## CoO₈Cl₂ (space group R3̄), isolated sheet, 2 layers
HSE06 hybrid DFT results
direction-averaged hole mass mh (harmonic mean): 3.765 m0
largest on-site spin moment: 2.719 μB